Computed values

NiSi [No. 62], freestanding 0.67 nm thick membrane with (010) surface orientation, made, 4 atomic layers, with 3.5 O atoms/nm² adsorbed in an ordered layer on the top face / r2SCAN meta-GGA / DOS(EF) normalised by the number of atoms in the conductor: 0.312 states/(eV atom)
amorphous CuAl2, melt-quenched / r2SCAN on PBEsol geometries (remark: a learned potential made the glass) / DOS(EF): 0.32 states/(eV atom) / energy above the I4/mcm crystal: 0.114 eV/atom
AlRh [No. 221], disorder due to antisite defects, long-range order parameter 0.00, where 1 is ordered and 0 random / DFT (PBEsol) (remark: the lattice partly rebuilt itself on relaxing; a cell changed shape, which a film might not allow; not fully relaxed) / Fermi-level DOS per atom: 0.51 states/(eV atom) / energy per atom relative to the perfect crystal: 0.442 eV/atom
AlNi [No. 221], freestanding 1.21 nm thick membrane with (110) surface orientation, made, 6 atomic layers, with 8.6 H atoms/nm² adsorbed in an ordered layer on the top face / r2SCAN meta-GGA / DOS(EF) normalised by the number of atoms in the conductor: 0.385 states/(eV atom)
TiSi2 [No. 70], randomly distributed substitutional Ti on Si sites, 6.2 per 100 lattice sites, or 9% of the Si sites / DFT (PBEsol) / Fermi-level DOS per atom: 0.53 states/(eV atom)
Mo [No. 229], freestanding 1.1 nm thick membrane with (100) surface orientation, made, 7 atomic layers / PBEsol + non-self-consistent spin-orbit coupling on rescaled r2SCAN geometries (remark: functionals differ widely on its moments) / Fermi-level DOS per atom: 1.01 states/(eV atom)
Al3Sc [Pm-3m], free-standing 0.95 nm diameter [110] nanowire, 24 atoms per repeat, as Al18Sc6 / r2SCAN meta-GGA / Fermi-level DOS per atom: 0.399 states/(eV atom)
CoSi2 [No. 225], O atoms dispersed at random in the lattice interstices, 2.9 per 100 lattice sites / r2SCAN on PBEsol geometries / Fermi-level DOS per atom: 0.28 states/(eV atom)